* LaRhCo2 in R-3m, rhombohedral: PBEsol+SOC net spin moment 0.54 μB per atom
* MnCo4Ga3 in R-3m, rhombohedral, biaxial ε_∥ = -1.2%, (0001) plane: DFT-LDA net spin moment 0.55 μB per atom
* MoVSe4 in P-6m2, hexagonal: r2SCAN+rVV10 net spin moment 0.17 μB per atom
* TiAgF6 in P-1, triclinic: mBEEF net spin moment 0.12 μB per atom